## intermetallic Au8Sn (Immm, orthorhombic)
r2SCAN results
remark: metallic, and in good metals electrons carry most of the heat
bulk over shear modulus: 12.2
longitudinal sound speed: 2.97 km/s
transverse sound speed: 0.81 km/s
mean sound speed: 0.92 km/s
Debye temperature: 104 K
minimum lattice thermal conductivity: 0.37 W/(m K)

## scandium phosphide Sc5P2 (P-1, triclinic)
r2SCAN results
shear modulus: 38.7 GPa
Young's modulus: 99.0 GPa
Poisson ratio: 0.28
density: 3.34 g/cm³
hydrostatic bulk modulus: 67.9 GPa
universal anisotropy index: 1.8

## intermetallic Y5Au2Sn (I4/mcm, tetragonal)
r2SCAN results
electrons outside the atoms per formula unit: 0.28

## Na2PbMgF6 (R3)
r2SCAN results
energy above hull: 58 meV/atom
cohesive energy: 4.25 eV/atom
density: 4.62 g/cm³
formation energy with spin-orbit coupling: -3.019 eV/atom

## zirconium rhodium arsenide ZrRhAs (F-43m, cubic)
r2SCAN results
mean electron mass: 0.65 electron masses

## BaSi2-type Ge2Sr
r2SCAN results
computed band gap: 0.63 eV

## K2MnO8P2 (P-3, trigonal)
r2SCAN+U results
quadrupole coupling size (Mn): 4.79 MHz
highest NQR line (Mn): 1.44 MHz
field gradient Vzz (P): -2.19 ×10²¹ V/m²
field gradient's asymmetry (P): 0.00

## CrB-type BV
r2SCAN results
colour CIELAB (L*): 75
colour CIELAB (a*): 5
colour CIELAB (b*): 1
colour CIELAB (C*): 5

## CsTlSeO4 (I-4)
HSE06 results
computed band gap: 5.28 eV

## magnesium beryllium sulfide MgBeS2 (Cm, monoclinic)
r2SCAN results
electron mass (at 3° from the normal to the ab plane): 0.45 m_e
electron mass (along b): 0.46 m_e
electron mass (at 3° from a): 0.54 m_e

## AgAlBr3Cl (P1, triclinic)
r2SCAN+rVV10 results
volume: 29.9 Å³ per atom

## cesium protactinium tin sulfide Cs3PaSn2S6 (C2/m, monoclinic)
r2SCAN+rVV10 results
energy of formation: -1.33 eV per atom

## NaSbSn3Te5 (R3m, rhombohedral)
r2SCAN+rVV10 results
electron mass (in the ab plane): 0.19 m_e
electron mass (along c): 0.95 m_e

## BaCa3Al8 (R3m)
r2SCAN results
volume: 22.4 Å³ per atom

## rubidium magnesium rhodium fluoride RbMgRhF6 (Imma, orthorhombic)
r2SCAN results
elastic constant (C11): 90.7 GPa
elastic constant (C12): 27.6 GPa
elastic constant (C13): 20.2 GPa
elastic constant (C22): 114 GPa
elastic constant (C23): 39.6 GPa
elastic constant (C33): 79.6 GPa

## YZr2Pd9 (P4/mmm)
r2SCAN results
mean Bader charge (Y): 1.72 e
mean Bader charge (Zr): 1.81 e
mean Bader charge (Pd): -0.59 e

## vanadium cobalt germanide V2CoGe (P2_1/m, monoclinic)
r2SCAN results
nearest neighbours (V–Co): 2.40 Å
nearest neighbours (V–Ge): 2.53 Å

## ordered CuGeAs0.5P1.5 (C2, monoclinic)
r2SCAN results
mean Bader basin volume (Cu): 14.3 Å³
mean Bader basin volume (Ge): 17.3 Å³
mean Bader basin volume (As): 23.9 Å³
mean Bader basin volume (P): 22.1 Å³

## intermetallic W2RuIr5 (Amm2, orthorhombic)
r2SCAN results
states at the Fermi level: 0.46 per eV per atom

## thorium cobalt boride Th2CoB10 (Pbam, orthorhombic)
r2SCAN results
energy of formation: -0.64 eV per atom

## yttrium scandium selenide YSc2Se (Cmcm, orthorhombic)
r2SCAN results
net moment: 0.21 μB per atom

## molybdenum silicide MoSi (Cmcm, orthorhombic)
r2SCAN results
plasma frequency: 3.51 eV
rms Fermi velocity: 4.06 ×10⁵ m/s
resistivity times mean free path: 17.1 ×10⁻¹⁶ Ω m²
lowest plasma frequency: 3.00 eV
highest plasma frequency: 4.01 eV
resistivity times mean free path along best axis: 14.3 ×10⁻¹⁶ Ω m²

## Cl3O7Pr3Si2 (P2_1, monoclinic)
r2SCAN results
remark: 4f levels left out
energy above hull: 1 meV/atom
density: 4.81 g/cm³

## C12H7N3OS (Cc, monoclinic)
r2SCAN+rVV10 results
field gradient Vzz (O): -14.7 ×10²¹ V/m²
field gradient's asymmetry (O): 0.04
quadrupole coupling size (O): 9.12 MHz
highest NQR line (O): 2.73 MHz
field gradient Vzz (S): -22.5 ×10²¹ V/m²
field gradient's asymmetry (S): 0.82